Q: What does r²SCAN give for Ta2IrAl5 (space group C2/m) (+2.4% uniaxial strain along [010])?
A: The longest Al bond length in the first coordination shell is 2.873 Å and the average transverse strain is -0.595 %.

Q: What does HSE give for Li7Cu (space group Fm-3m)?
A: The density of states within about 0.2 eV of the Fermi energy is 0.387 states/eV per atom.

Q: What does GGA-PBEsol give for Fe9CoPt2 (space group C2/m) (+3% biaxial strain in the (001) plane)?
A: The magnetic moment per atom is 2.3 μB/atom.

Task: estimate the revPBE0 result for SrPb5Te6 (space group C2/m).
Answer: calculated minimum direct energy gap 2.197 eV

Q: What does LDA give for TiMnO3 (space group R3c) (-0.8% biaxial strain in the (0001) plane)?
A: The magnetic moment per atom is 0.0 μB/atom.

Q: What does MACE-MPA-0 (machine-learned potential) give for K2YAsO4 (space group P2/m)?
A: The bulk elastic modulus is 80 GPa.

Task: estimate the HSE result for Co5Ni3Fe2 (space group Amm2).
Answer: calculated band gap Eg 0.0 eV

Task: estimate the vdW-DF2 result for Sc4CoCu3 (space group P4/mmm).
Answer: magnetic moment per atom 0.1 μB/atom